At the r2SCAN+rVV10 level, the neutral point defect Cu_i in monoclinic magnesium manganese chloride (MgMn2Cl6) (C2/m, monoclinic) (36-atom cell, from the pure elements) (remark: not the ground state) shows a defect formation energy of 2.83 eV.
According to sX-LDA, the (11-20) surface of trigonal MgPb2SSe2 (P3m1, trigonal) (10.2 Å film) has an ionization potential of 5.25 eV.
At the r2SCAN level, a neutral Te vacancy (site 4 of 7) in Zn8STe7 (R3m) (48-atom cell, from the pure elements) (remark: doubtful: the cells may differ in a second way, such as a distortion that only some of them made, so their differences needn't come from the stated change) shows a defect formation energy of 3.54 eV.
At the vdW-DF2 level, the (110) surface of Nb4Ru5Zn (P4/mmm) (6.7 Å film) shows a near-Fermi-level density of states (DOS, window half-width ≈ 0.2 eV) of 0.761 states/eV per atom.
According to r2SCAN-L, the (001) surface of LuNiAl2 (Cmcm) (16.9 Å film) has a near-Fermi-level density of states (DOS, window half-width ≈ 0.2 eV) of 0.519 states/eV per atom.
At the PBEsol level, the point defect Ru_Ir in tetragonal Ti-Mn-Ir compound Ti4MnIr (P4/mmm, tetragonal) (1 in 4) (remark: doubtful) shows a total magnetization of the cell of 0.000 Bohr magnetons.
At the PBEsol level, the (1 1 0) surface of tetragonal Mn-Pd-Al compound MnPd4Al5 (P4/mmm, tetragonal) (6.4 Å film) shows a surface energy σ of 1.50 J/m^2.
According to r2SCAN, Ir substituting for Ti in LiNbO3-type MgTiO3 (R3c) (12.5% Ir) has a calculated ε(lowest unoccupied) − ε(highest occupied) of 0.265 eV.
At the optPBE-vdW level, monoclinic thallium copper selenide (TlCu3Se2) (C2/m, monoclinic) shows a calculated E_gap of 0.20 eV.
According to HSE06, the point defect Bi_Sb in tetragonal Ga4SnSb2Se (I-42m, tetragonal) (1 in 10) (remark: doubtful) has a calculated largest gap near E_F of 0.459 eV and a calculated ε(lowest unoccupied) − ε(highest occupied) of 0.459 eV.
According to HSE12s, the (110) surface of VMo (Fd-3m) (17.2 Å film) has a calculated E_gap of 0.00 eV.
According to PBEsol, orthorhombic Fr8Pd4Sb3As (Imm2, orthorhombic) has a formation energy from the elements of -0.26 eV/atom.